Task: estimate the PBEsol on HSE06 geometries result for the model's 14 Si atoms bonded to three Si and one O in the Si0.75Ge0.25 in a stack of nitrided SiO2 on Si0.75Ge0.25(110) strained to Si (remark: atoms' shifts narrowly missed their lab check; one small model of the interface; the frozen core made Si's shifts 12% too large in test molecules).
Answer: mean initial-state Si 2p binding-energy shift (relative to the mean line inside the Si0.75Ge0.25) 0.27 eV, lowest initial-state Si 2p binding-energy shift (relative to the mean line inside the Si0.75Ge0.25) -0.09 eV and highest initial-state Si 2p binding-energy shift (relative to the mean line inside the Si0.75Ge0.25) 0.46 eV

Task: estimate the RPBE//rev-vdW-DF2 result for a (102) slab of orthorhombic Ni2Si in Pnma, no. 62 (outer planes as cut: Ni/Ni2/Ni/Ni at depths of 0.0/0.5/0.7/0.8 Å, axes: 5.0 × 3.7 × 7.0 Å) (remark: not checked against measurements).
Answer: work function 4.4 eV
As measured, Ni2Si (Pnma) has a work function of 4.94 eV.

Task: estimate the rev-vdW-DF2 result for Si in place of one Al atom in the top plane of the Al-terminated RuAl(100) surface (remark: this method missed its lab check on pure metals).
Answer: substitution energy (Si taken from solid Si, Al returned to solid Al) 0.12 eV and segregation energy (from the like site 5.8 Å deep, negative if this site is favored) 0.48 eV

Task: estimate the rev-vdW-DF2 result for the reaction IrCp(CO)2* + O* → Ir(cyclo[CCHCHCHCH])(CO)2* + OH* on Ir(111) (remark: this method puts whole depositions too far uphill).
Answer: reaction energy (each species adsorbed separately) -0.08 eV

Q: What does B2GP-PLYP-D3(BJ)//ωB97X-D3(BJ) give for the reaction CF3OCH3(g) + e⁻ → CH3OCF2⁻(g, rearranged) + F(g) (parent molecule: methyl trifluoromethyl ether) (remark: not checked against measurements)?
A: The thermochemical threshold energy at 0 K is 1.46 eV.

Task: estimate the PBEsol on r²SCAN+rVV10 geometries result for a free-standing (100) slab of tetragonal (P42/nmc) ZrO2 with 10 cation layers (indices based on a 3.6 × 3.6 × 5.2 Å unit cell, bare surfaces) (remark: not checked against measurements).
Answer: energy of the crystal that it was cut from relative to the bulk monoclinic (P21/c) phase 78.7 meV per cation

Q: What does ωB97M-V//r²SCAN+rVV10 give for the reaction N-MoCl4* + NH3 → N-MoCl3(NH2)* + HCl (co-reactant's ligand exchange; following N-H* + MoCl5 → N-MoCl4* + HCl; the grafted Mo is bonded to one N of the surface; one surface proton has also moved) on β-Si3N4 (0001) surface with NH2 and NH densities of 6.0 and 6.0 nm⁻², respectively (slab model with a 1.50 nm² lateral cell) (remark: r2SCAN+rVV10 missed its lab check on barriers; other bonds change too)?
A: The reverse barrier (from the adsorbed products) is 0.35 eV and the overall barrier (largest rise from any state to a later one, desorption included) is 1.59 eV.

Q: What does r²SCAN on HSE06 geometries give for the complex formed by a nitrogen monovacancy and a boron monovacancy in zinc-blende BN (charge +1, spin 1/2, about Cs symmetry, nucleus: B with 4 N at 1.47 to 1.60 Å, 3.06 Å from the atom with the most spin, mean of 2 alike) (remark: in a test radical the isotropic part was over 25% off the all-electron value)?
A: The isotropic ¹¹B hyperfine coupling a is -4.90 MHz and the axial ¹¹B hyperfine coupling b (A∥ = a + 2b) is 0.76 MHz.

Q: What does ωB97M-V//ωB97X-D3(BJ) give for the gas-phase electron-impact dissociative ionization Al(GeH3)Cl2 + e⁻ → Cl⁺ + Al(GeH3)Cl + 2e⁻ (remark: not checked against measurements)?
A: The thermochemical threshold energy at 0 K is 18.01 eV.

Q: What does RPBE//rev-vdW-DF2 give for the reaction Ti(CH3CH(CH3)O)4(g) + 3 Al(C2H5)3(g) → Al3Ti(s) + 4 CH3C(CH3)O(g) + 9 C2H4(g) + 13/2 H2(g) (remark: this method missed its lab check, putting depositions too far uphill)?
A: The electronic reaction energy is 11.34 eV, the reaction free energy with each gas at 1 bar (200 °C) is -0.67 eV, the reaction free energy with each gas at 1 bar (300 °C) is -2.77 eV and the reaction free energy with each gas at 1 bar (400 °C) is -4.85 eV.

Q: What does r²SCAN on r²SCAN+rVV10 geometries give for a Cl atom (bonded to Zr) of intact adsorbed ZrCl4 on amorphous HfO2 surface with OH at an areal density of 6.7 nm⁻² (surface coverage 0.84 nm⁻²) (remark: one small patch, and a learned potential made the glass; a bond of the surface opens)?
A: The Bader charge of Cl (ground state) is -0.62 e, the Bader charge of Cl (with the core hole, counting its charge) is 0.09 e and the adsorbate's gain of Bader electrons with the core hole (which overstates the charge transfer) is 0.22.

Q: What does RPBE give for an isolated Mo adatom on Ta(110) under 1.5% biaxial tensile strain (remark: the same calculation in r2SCAN+rVV10 missed its lab check on metal adatoms)?
A: The adsorption energy from the free atom (negative if bound) is -4.745 eV.